Relaxed structures from a DFT study of Si on Hf's site near the interface of amorphous HfO2 on amorphous In3GaZn2O8

They can include metastable forms and reference structures, such as a clean host or a free molecule. Learned potentials proposed many of the starting structures, and made any amorphous part.

A periodic cell (Ga10Hf39In30O160SiZn20), relaxed in r2SCAN:
260
Lattice="11 0 0 0 11 0 0 0 26.6804" pbc="T T T"
O 4.358 5.731 0.324
In 1.728 9.241 0.252
O 5.07 0.005 0.51
Ga 0.843 4.078 0.728
O 3.479 8.257 0.722
In 9.622 1.831 0.94
O 10.504 5.383 0.902
Zn 5.076 1.869 1.085
O 0.409 7.774 1.124
O 7 5.292 1.423
Zn 6.904 7.376 1.417
O 7.404 9.655 1.482
O 8.852 7.336 1.602
In 9.61 9.386 1.78
O 0.595 2.609 1.909
O 0.698 10.203 1.887
In 1.881 0.941 1.981
O 1.942 5.057 1.959
In 4.869 9.507 1.956
In 3.649 6.51 2.092
Zn 7.212 0.415 2.295
In 8.88 5.238 2.324
O 3.577 2.135 2.424
Ga 0.723 6.445 2.405
O 9.227 0.4 2.468
O 6.423 2.276 2.517
Zn 5.923 4.124 2.472
O 9.136 3.176 2.74
O 5.377 7.606 2.751
O 3.126 10.398 2.932
Zn 3.023 3.794 3.237
O 2.105 7.325 3.307
O 4.581 5.028 3.468
O 5.771 10.701 3.557
O 10.491 5.907 3.654
In 1.526 9.241 3.687
Zn 4.225 0.844 3.857
O 10.257 9.085 3.881
Zn 7.742 2.447 3.983
In -0.001 3.345 3.96
O 0.703 1.236 4.238
O 7.848 5.612 4.212
In 9.92 0.132 4.493
In 9.203 7.367 4.61
O 1.864 3.922 4.741
In 5.735 6.601 4.654
O 7.983 0.7 4.942
O 7.26 8.1 4.869
In 6.629 9.948 5.338
O 3.502 1.269 5.543
O 9.741 3.624 5.57
O 6.992 3.102 5.693
O 3.806 6.947 5.693
Ga 8.028 4.651 5.829
O 1.845 9.373 5.753
In 2.625 5.244 6.142
In 1.546 1.018 6.21
O 6.271 5.535 6.357
O 4.758 9.675 6.412
O 10.624 0.028 6.485
O 9.86 7.892 6.506
Ga 3.312 8.489 6.569
Zn 0.254 9.148 6.891
Ga 4.276 0.379 6.987
In 7.599 1.442 6.973
Zn 5.454 3.61 6.954
O 7.496 10.36 7.207
O 0.971 5.481 7.33
O 8.785 5.265 7.415
O 5.542 1.599 7.451
In 10.571 3.914 7.566
O 3.782 4.32 7.562
O 0.883 2.199 7.888
Ga 9.132 6.986 7.887
O 2.745 0.222 7.976
O 9.114 2.306 8.018
Zn 6.22 6.107 8.156
O 2.709 8.096 8.282
In 10.331 0.614 8.545
O 7.54 7.532 8.739
O 6.245 4.165 8.845
Zn 1.487 6.592 8.818
O 0.4 9.742 8.754
In 7.073 9.647 9.087
O 10.475 7.022 9.199
Zn 2.182 1.83 9.288
Zn 5.429 1.4 9.492
O 7.307 1.421 9.646
O 10.03 4.246 9.646
In 2.462 9.754 9.628
O 5.197 10.443 9.609
In 8.01 3.502 9.69
In 4.182 4.517 9.656
O 5.169 6.492 9.819
O 9.021 10.088 9.818
O 3.928 2.466 9.902
Ga 10.418 8.77 10.103
O 2.503 5.793 10.314
O 10.478 1.167 10.541
Ga 9.843 5.916 10.697
O 2.188 0.479 10.777
In 6.934 7.011 10.932
O 1.049 8.538 11.014
O 8.049 5.328 11.129
In 8.5 0.798 11.198
In 3.717 7.209 11.267
O 9.262 7.71 11.273
O 6.755 9.046 11.299
O 1.715 3.058 11.414
O 3.633 9.204 11.415
In 10.657 3.07 11.495
Ga 5.215 10.164 11.551
O 8.544 2.848 11.728
Zn 0.701 0.302 12.013
In 3.462 1.944 11.973
O 10.872 5.167 11.968
O 4.016 4.205 12.073
O 5.337 0.946 12.207
In 1.915 4.918 12.328
O 5.437 6.781 12.551
In 8.663 8.991 12.793
O 7.842 10.935 12.898
Zn 8.258 4.333 12.96
O 10.55 9.895 13.027
In 0.952 8.265 13.081
O 10.788 1.625 13.171
Ga 5.067 5.098 13.243
O 2.638 6.752 13.184
O 2.487 1.027 13.615
O 5.16 9.894 13.666
O 6.518 4.143 13.772
O 10.746 6.932 14.029
Zn 5.838 8.073 14.004
O 7.709 7.778 14.082
Hf 6.317 0.477 14.22
O 0.887 4.219 14.239
Zn 3.294 10.414 14.334
Zn 9.846 0.368 14.499
O 9.357 4.741 14.507
Hf 1.012 2.116 14.771
Si 10.954 5.541 14.83
O 2.155 8.792 14.778
O 4.343 5.31 14.969
O 5.167 1.986 15.054
O 8.124 0.316 15.328
Hf 3.128 7.004 15.349
O 0.56 0.078 15.498
Zn 8.434 6.705 15.459
O 10.3 2.353 15.729
Hf 5.852 3.915 15.743
O 4.877 8.003 15.675
O 1.447 5.974 15.851
O 2.442 2.441 16.217
O 5.879 10.81 16.184
O 7.479 2.748 16.329
O 7.076 5.411 16.34
O 10.118 5.905 16.343
O 3.16 10.735 16.32
Hf 9.227 3.844 16.457
Hf 1.393 9.782 16.694
Hf 4.367 1.245 16.841
O 7.689 7.915 17.013
Hf 5.857 8.941 17.188
Hf 7.841 0.873 17.253
O 4.72 3.415 17.332
O 2.575 7.792 17.339
O 10.857 8.303 17.377
O 0.151 4.04 17.628
O 9.54 10.666 17.644
Hf 0.743 6.473 17.744
Hf 2.021 3.303 17.939
O 5.985 1.273 18.31
O 9.222 2.039 18.3
O 8.637 4.617 18.251
Hf 7.12 6.023 18.314
Hf 9.075 8.796 18.307
O 5.361 7.385 18.405
O 4.544 9.877 18.528
O 7.27 10.018 18.485
O 1.33 10.648 18.524
O 3.393 1.877 18.669
O 2.227 5.168 18.745
O 0.919 2.091 19.157
Hf 10.493 0.541 19.254
O 6.012 4.828 19.325
Hf 3.639 8.129 19.344
Hf 5.281 3.006 19.428
Hf 10.065 3.645 19.447
O 10.706 5.856 19.519
O 8.378 7.178 19.473
O 1.499 7.686 19.721
O 10.033 9.463 19.992
Hf 5.944 10.712 20.017
Hf 2.529 0.654 20.083
O 6.851 2.445 20.513
O 4.55 1.026 20.722
O 9.849 1.918 20.739
Hf 1.548 5.752 20.665
O 3.65 6.587 20.667
O 2.754 9.674 20.722
O 8.757 4.49 20.764
O 5.142 9.052 20.923
O 0.667 0.156 21.029
O 0.525 3.969 21.041
O 4.31 3.687 21.127
Hf 9.315 6.344 21.136
Hf 0.73 9.058 21.186
O 7.395 10.669 21.351
O 2.33 1.908 21.713
O 0.124 6.966 21.891
Hf 7.508 3.48 22.003
Hf 0.353 2.122 22.086
O 8.047 7.611 22.084
Hf 4.423 5.483 22.211
O 6.433 5.202 22.38
Hf 4.174 2.138 22.639
O 2.285 5.627 22.552
Hf 3.937 9.124 22.571
Hf 8.227 9.527 22.65
O 1.985 8.551 22.817
O 10.239 9.391 22.794
O 4.212 0.021 23.109
O 8.874 5.374 23.101
O 6.206 2.353 23.259
O 8.909 2.608 23.291
O 4.826 7.358 23.28
O 4.056 4.042 23.618
O 0.628 0.657 23.732
O 0.455 3.236 23.816
Hf 7.272 6.592 23.801
Hf 1.365 6.864 23.828
O 8.628 10.918 24.247
O 7.286 8.652 24.257
Hf 9.744 4.191 24.538
O 3.229 1.827 24.551
Hf 7.537 1.701 24.684
Hf 10.515 10.244 24.687
O 6.143 0.181 24.92
O 10.942 5.901 24.908
O 3.754 9.189 24.857
O 5.77 5.777 24.993
O 2.813 6.295 25.058
O 0.589 8.495 25.237
Hf 4.136 0.11 25.253
Hf 1.194 1.881 25.273
O 8.073 3.5 25.511
O 8.401 6.28 25.506
Hf 3.881 4.301 25.588
Hf 4.499 7.371 25.58
Hf 7.285 9.885 26.075
O 10.848 0.562 26.202
O 10.621 3.115 26.197
O 9.294 9.145 26.224
O 5.311 3.131 26.346
O 2.191 3.497 26.285
Zn 6.773 4.677 26.299
Hf 10.036 7.103 26.351
O 2.392 0.303 26.504
O 7.933 0.95 26.64
O 6.051 8.279 26.554

A periodic cell (Ga10Hf39In30O160SiZn20), relaxed in r2SCAN:
260
Lattice="11 0 0 0 11 0 0 0 26.6804" pbc="T T T"
O 4.352 5.729 0.317
In 1.724 9.234 0.256
O 5.061 -0.001 0.502
Ga 0.836 4.067 0.733
O 3.477 8.249 0.713
In 9.62 1.815 0.938
O 10.507 5.379 0.908
Zn 5.065 1.863 1.079
O 0.4 7.769 1.119
O 7.001 5.276 1.411
Zn 6.897 7.364 1.409
O 7.409 9.65 1.468
O 8.845 7.325 1.572
In 9.609 9.376 1.78
O 0.584 2.597 1.905
In 4.866 9.496 1.948
O 0.7 10.198 1.892
In 1.883 0.938 1.971
O 1.939 5.039 1.973
In 3.652 6.495 2.094
Zn 7.216 0.401 2.29
In 8.877 5.247 2.328
O 3.569 2.146 2.423
Ga 0.725 6.439 2.401
O 9.229 0.392 2.473
O 6.424 2.261 2.504
Zn 5.922 4.108 2.458
O 9.14 3.182 2.748
O 5.382 7.596 2.751
O 3.128 10.397 2.928
Zn 3.02 3.791 3.291
O 2.109 7.327 3.289
O 4.591 5.014 3.462
O 5.781 10.688 3.546
O 10.496 5.905 3.661
In 1.532 9.237 3.699
Zn 4.24 0.841 3.833
O 10.255 9.071 3.872
Zn 7.749 2.432 3.963
In 10.992 3.359 3.97
O 0.686 1.244 4.238
O 7.861 5.611 4.216
In 9.934 0.102 4.516
In 5.743 6.578 4.662
In 9.231 7.36 4.66
O 1.848 3.932 4.789
O 7.995 0.68 4.934
O 7.275 8.077 4.891
In 6.638 9.928 5.331
O 3.515 1.312 5.506
O 9.758 3.619 5.61
O 7.016 3.094 5.668
O 3.814 6.916 5.688
Ga 8.051 4.652 5.834
O 1.847 9.335 5.76
In 1.54 1.093 6.187
In 2.598 5.254 6.228
O 6.284 5.508 6.367
O 4.751 9.691 6.353
O 10.65 0.035 6.523
O 9.901 7.967 6.526
Ga 3.336 8.473 6.548
Ga 4.296 0.396 6.927
In 7.617 1.44 6.94
Zn 5.478 3.606 6.905
Zn 0.321 9.178 7.002
O 7.455 10.373 7.217
O 8.818 5.35 7.379
O 5.559 1.595 7.464
O 3.797 4.237 7.54
O 1 5.526 7.475
In 10.562 3.963 7.608
O 2.741 0.251 7.887
O 0.877 2.237 7.886
Ga 9.128 7.083 7.9
O 9.073 2.292 8.07
Zn 6.348 6.093 8.17
O 2.794 8.109 8.279
In 10.328 0.604 8.594
O 7.537 7.593 8.736
O 6.308 4.098 8.822
O 0.49 9.783 8.886
Zn 1.457 6.714 8.997
Zn 2.281 1.787 9.136
In 7.043 9.752 9.129
O 10.4 7.069 9.242
Zn 5.419 1.403 9.492
In 4.29 4.513 9.603
In 2.599 9.796 9.585
O 4.979 10.474 9.582
O 10 4.216 9.671
O 7.29 1.251 9.791
In 8.001 3.373 9.761
O 5.267 6.463 9.814
O 9.075 10.099 9.801
O 3.899 2.497 9.93
O 2.614 5.668 10.291
Ga 10.505 8.817 10.301
O 10.519 1.251 10.562
O 2.26 0.565 10.728
Ga 9.814 5.931 10.681
O 1.281 8.04 10.772
In 7.043 7.101 10.971
O 8.04 5.3 11.129
In 3.796 7.223 11.139
O 6.617 9.109 11.137
In 8.594 0.648 11.333
O 9.199 7.701 11.358
In 10.629 3.103 11.517
O 3.543 9.206 11.512
Ga 5.146 10.173 11.545
O 8.536 2.776 11.8
O 10.946 5.185 11.88
Zn 0.819 0.401 12.015
In 3.548 1.951 12.001
O 4.068 4.16 12.061
O 5.41 0.936 12.228
O 10.827 9.685 12.219
O 1.639 2.961 12.254
In 1.983 4.993 12.271
O 5.485 6.799 12.526
Zn 8.213 4.352 12.94
In 1.275 8.255 12.889
O 7.997 10.675 13.022
O 10.711 1.488 13.234
Ga 5.067 5.128 13.222
O 2.779 6.717 13.157
In 9.153 8.813 13.166
O 2.498 0.948 13.591
O 5.164 9.869 13.633
O 6.51 4.185 13.8
O 10.749 7.158 13.913
Zn 5.885 8.096 13.968
O 7.743 7.774 14.134
Hf 6.364 0.412 14.198
O 0.828 4.467 14.229
Zn 3.333 10.386 14.342
Hf 1.141 2.444 14.407
O 9.327 4.85 14.463
O 2.282 8.746 14.704
Zn 9.872 0.637 14.824
Si 10.892 5.765 14.79
O 4.299 5.266 14.944
O 5.22 1.958 15.039
Hf 3.182 6.99 15.348
O 8.064 0.48 15.404
O 0.138 10.334 15.37
O 10.519 2.396 15.638
Zn 8.266 6.656 15.551
Hf 5.832 3.908 15.745
O 4.926 7.971 15.666
O 1.362 6.182 15.791
O 2.393 2.497 16.052
O 5.798 10.745 16.133
O 7.526 2.86 16.345
O 10.065 5.998 16.295
O 3.015 10.79 16.278
Hf 9.334 3.857 16.401
O 6.885 5.495 16.386
Hf 1.345 9.648 16.67
Hf 4.316 1.214 16.769
O 7.661 7.932 17.061
Hf 5.832 8.937 17.206
Hf 7.785 0.956 17.312
O 4.619 3.408 17.298
O 2.566 7.795 17.342
O 10.812 8.271 17.504
O 0.167 4.135 17.563
Hf 0.72 6.462 17.75
O 9.433 10.698 17.699
Hf 2.025 3.297 17.828
O 9.27 2.113 18.194
O 8.663 4.671 18.159
O 5.92 1.286 18.253
Hf 7.089 6.016 18.348
O 5.331 7.381 18.434
Hf 9.032 8.805 18.357
O 4.487 9.885 18.513
O 7.198 10.034 18.517
O 1.25 10.665 18.47
O 3.33 1.838 18.587
O 2.216 5.139 18.722
O 0.887 2.148 19.092
Hf 10.481 0.568 19.216
O 5.993 4.774 19.311
Hf 5.208 2.981 19.4
Hf 10.073 3.686 19.409
Hf 3.619 8.131 19.355
O 10.694 5.843 19.526
O 8.355 7.176 19.504
O 1.491 7.671 19.729
Hf 2.482 0.657 20.044
O 9.989 9.478 20.032
Hf 5.898 10.709 20.026
O 6.804 2.384 20.456
O 4.489 1.044 20.678
O 9.815 1.946 20.684
O 8.704 4.487 20.699
Hf 1.55 5.737 20.659
O 3.638 6.566 20.663
O 2.708 9.691 20.708
O 5.092 9.046 20.906
O 0.63 0.178 20.997
O 0.485 3.975 21.049
O 4.284 3.683 21.117
Hf 9.306 6.324 21.145
Hf 0.7 9.06 21.18
O 7.324 10.654 21.387
O 2.289 1.914 21.688
Hf 7.484 3.435 21.94
O 0.119 6.959 21.886
Hf 0.307 2.123 22.068
O 8.034 7.597 22.085
Hf 4.417 5.477 22.212
O 6.429 5.171 22.365
O 2.275 5.616 22.548
Hf 4.134 2.135 22.623
Hf 3.91 9.122 22.573
Hf 8.216 9.511 22.646
O 1.968 8.551 22.811
O 10.234 9.379 22.796
O 4.194 0.023 23.09
O 8.88 5.363 23.07
O 6.187 2.33 23.217
O 8.895 2.596 23.244
O 4.815 7.356 23.265
O 4.045 4.031 23.613
O 0.604 0.654 23.718
O 0.434 3.229 23.805
Hf 7.27 6.569 23.79
Hf 1.352 6.858 23.82
O 8.62 10.906 24.236
O 7.286 8.634 24.255
O 3.204 1.819 24.537
Hf 9.727 4.188 24.523
Hf 7.524 1.688 24.649
Hf 10.509 10.232 24.684
O 3.753 9.188 24.843
O 6.133 0.172 24.907
O 10.938 5.889 24.902
O 5.76 5.772 24.982
O 2.808 6.293 25.048
Hf 4.127 0.11 25.244
O 0.587 8.485 25.235
Hf 1.173 1.878 25.259
O 8.044 3.491 25.464
O 8.407 6.246 25.483
Hf 3.863 4.301 25.584
Hf 4.495 7.368 25.574
Hf 7.284 9.882 26.067
O 10.845 0.553 26.196
O 10.599 3.112 26.191
O 9.29 9.135 26.213
O 5.29 3.126 26.34
O 2.173 3.494 26.273
Zn 6.76 4.66 26.289
Hf 10.031 7.094 26.346
O 2.386 0.296 26.498
O 6.046 8.275 26.549
O 7.932 0.949 26.617

A periodic cell (Ga10Hf39In30O160SiZn20, charge +2), relaxed in r2SCAN:
260
Lattice="11 0 0 0 11 0 0 0 26.6804" pbc="T T T"
In 1.72 9.233 0.25
O 4.356 5.728 0.321
O 5.057 0.01 0.522
Ga 0.84 4.071 0.734
O 3.473 8.252 0.722
In 9.631 1.815 0.948
O 10.502 5.378 0.908
Zn 5.048 1.88 1.076
O 0.391 7.776 1.13
O 7.005 5.3 1.422
Zn 6.912 7.39 1.428
O 7.412 9.621 1.475
O 8.849 7.329 1.605
In 9.633 9.373 1.78
O 0.591 2.6 1.915
O 0.711 10.2 1.897
In 1.891 0.937 1.976
O 1.941 5.052 1.965
In 4.849 9.502 1.957
In 3.653 6.504 2.094
Zn 7.202 0.423 2.188
In 8.883 5.233 2.337
O 3.573 2.145 2.429
Zn 5.921 4.122 2.449
Ga 0.727 6.444 2.408
O 9.21 0.379 2.471
O 6.418 2.271 2.513
O 9.139 3.17 2.765
O 5.385 7.607 2.753
O 3.135 10.406 2.955
Zn 3.022 3.801 3.258
O 2.11 7.325 3.308
O 4.594 5.023 3.468
O 5.81 10.708 3.523
O 10.496 5.904 3.662
In 1.537 9.239 3.702
Zn 4.263 0.855 3.836
O 10.269 9.078 3.885
Zn 7.73 2.417 3.973
In 0.008 3.34 3.967
O 0.697 1.224 4.242
O 7.866 5.607 4.233
In 9.93 0.107 4.512
In 5.755 6.589 4.649
In 9.234 7.366 4.641
O 1.862 3.935 4.763
O 7.283 8.082 4.902
O 8.005 0.703 4.964
In 6.667 9.947 5.317
O 3.545 1.289 5.529
O 9.779 3.631 5.608
O 7.039 3.098 5.713
O 3.832 6.937 5.692
Ga 8.085 4.649 5.84
O 1.865 9.391 5.775
In 1.579 0.972 6.172
In 2.635 5.254 6.168
O 6.279 5.509 6.365
O 4.792 9.682 6.368
O 10.651 0.004 6.525
O 9.912 7.91 6.527
Ga 3.349 8.491 6.553
Ga 4.35 0.389 6.942
Zn 5.504 3.621 6.913
In 7.653 1.443 6.986
Zn 0.307 9.146 6.988
O 7.492 10.377 7.219
O 8.813 5.293 7.432
O 1.044 5.479 7.437
O 5.58 1.623 7.486
O 3.818 4.253 7.53
In 10.619 3.927 7.582
O 2.821 0.191 7.937
O 0.93 2.182 7.859
Ga 9.166 7.024 7.912
O 9.15 2.306 8.071
Zn 6.274 6.14 8.146
O 2.768 8.088 8.271
In 10.39 0.621 8.585
O 7.56 7.564 8.746
O 6.282 4.174 8.842
O 0.484 9.776 8.881
Zn 1.491 6.646 8.953
Zn 2.329 1.758 9.111
In 7.149 9.692 9.123
O 10.484 7.069 9.22
Zn 5.466 1.427 9.518
In 4.252 4.524 9.611
In 2.576 9.745 9.61
O 5.234 10.473 9.626
In 8.04 3.513 9.714
O 10.08 4.255 9.663
O 7.339 1.456 9.759
O 5.186 6.516 9.794
O 9.091 10.174 9.849
O 3.91 2.487 9.942
O 2.561 5.633 10.339
Ga 10.547 8.834 10.299
O 10.61 1.279 10.577
O 2.254 0.539 10.713
Ga 9.875 5.957 10.684
In 6.954 7.029 10.922
O 1.323 8.121 10.853
O 8.08 5.334 11.122
In 3.684 7.214 11.196
In 8.615 0.825 11.277
O 9.262 7.699 11.277
O 6.815 9.072 11.305
O 3.678 9.221 11.426
In 10.695 3.16 11.491
Ga 5.269 10.161 11.559
O 8.622 2.886 11.775
O 10.991 5.217 11.912
Zn 0.826 0.406 12.027
In 3.539 1.921 12.006
O 4.035 4.141 12.101
O 5.393 0.947 12.226
O 1.631 2.883 12.339
O 10.724 9.713 12.26
In 1.997 4.933 12.421
O 5.441 6.778 12.515
In 8.734 9.012 12.793
Zn 8.232 4.381 12.96
In 1.06 8.187 12.966
O 7.922 10.939 12.968
O 10.618 1.436 13.214
Ga 5.07 5.112 13.233
O 2.718 6.746 13.204
O 2.421 0.794 13.506
O 5.183 9.88 13.652
O 6.511 4.151 13.779
O 10.743 7.006 14.012
Zn 5.854 8.058 13.975
O 7.735 7.827 14.076
Hf 6.31 0.468 14.231
O 0.826 4.326 14.299
Zn 3.317 10.295 14.331
Hf 1.09 2.23 14.494
O 9.319 4.83 14.505
Zn 9.759 0.622 14.802
O 2.121 8.749 14.755
Si 10.929 5.637 14.875
O 5.133 1.982 15.021
O 4.326 5.304 14.963
O 0.48 0.022 15.443
O 8.038 0.31 15.421
Hf 3.135 7.009 15.376
Zn 8.377 6.74 15.474
O 10.317 2.43 15.558
O 4.879 8.01 15.65
Hf 5.813 3.91 15.74
O 1.403 6.056 15.869
O 2.365 2.409 16.081
O 5.8 10.805 16.176
O 7.449 2.754 16.325
O 7.064 5.401 16.334
O 3.113 10.719 16.281
Hf 9.174 3.888 16.447
O 10.07 5.961 16.362
Hf 1.342 9.798 16.662
Hf 4.311 1.228 16.806
O 7.649 7.924 17.015
Hf 5.815 8.952 17.191
Hf 7.757 0.896 17.324
O 4.623 3.402 17.29
O 2.575 7.8 17.352
O 10.826 8.342 17.385
O 0.082 3.987 17.526
O 9.47 10.685 17.664
Hf 1.969 3.279 17.835
Hf 0.744 6.548 17.772
O 9.21 2.072 18.23
O 8.618 4.636 18.24
O 5.911 1.276 18.301
Hf 7.078 6.044 18.306
Hf 9.033 8.806 18.317
O 5.335 7.382 18.401
O 4.501 9.875 18.523
O 7.214 10.023 18.5
O 1.28 10.677 18.494
O 3.317 1.855 18.612
O 2.16 5.113 18.708
O 0.868 2.126 19.12
Hf 10.467 0.548 19.242
O 5.978 4.797 19.26
Hf 5.205 2.997 19.414
Hf 10.062 3.648 19.43
Hf 3.612 8.127 19.355
O 10.688 5.827 19.487
O 8.354 7.172 19.467
O 1.469 7.663 19.697
O 10.003 9.46 19.99
Hf 5.887 10.698 20.034
Hf 2.484 0.658 20.072
O 6.794 2.436 20.483
O 3.616 6.546 20.637
O 4.492 1.033 20.698
O 9.807 1.923 20.706
O 8.724 4.475 20.736
Hf 1.531 5.719 20.659
O 2.704 9.674 20.707
O 5.087 9.034 20.915
O 0.625 0.16 21.012
O 0.48 3.963 21.049
O 4.271 3.687 21.118
Hf 9.291 6.326 21.132
Hf 0.694 9.051 21.185
O 7.342 10.654 21.362
O 2.286 1.908 21.708
O 0.106 6.951 21.862
Hf 7.484 3.455 21.98
Hf 0.305 2.111 22.089
O 8.032 7.599 22.077
Hf 4.401 5.481 22.213
O 6.416 5.183 22.362
O 2.263 5.614 22.546
Hf 4.136 2.136 22.636
Hf 3.899 9.122 22.582
Hf 8.204 9.515 22.648
O 1.954 8.543 22.81
O 10.22 9.384 22.788
O 4.193 0.021 23.102
O 8.863 5.356 23.084
O 6.187 2.335 23.247
O 8.891 2.59 23.277
O 4.79 7.353 23.265
O 4.042 4.035 23.614
O 0.604 0.649 23.728
O 0.435 3.225 23.815
Hf 7.266 6.569 23.789
Hf 1.351 6.85 23.828
O 7.27 8.63 24.251
O 8.606 10.9 24.259
O 3.211 1.821 24.549
Hf 9.727 4.179 24.535
Hf 7.512 1.693 24.679
Hf 10.504 10.229 24.687
O 6.131 0.167 24.923
O 10.931 5.886 24.902
O 3.741 9.186 24.852
O 5.758 5.776 24.981
O 2.804 6.289 25.056
O 0.581 8.48 25.236
Hf 4.125 0.107 25.253
Hf 1.177 1.874 25.27
O 8.055 3.483 25.505
O 8.396 6.255 25.497
Hf 3.867 4.297 25.587
Hf 4.49 7.366 25.578
Hf 7.287 9.861 26.05
O 10.837 0.547 26.202
O 10.608 3.107 26.201
O 9.288 9.126 26.219
O 5.307 3.132 26.34
O 2.181 3.487 26.285
Zn 6.772 4.685 26.294
Hf 10.031 7.086 26.346
O 2.384 0.296 26.506
O 6.047 8.275 26.555
O 7.912 0.931 26.67
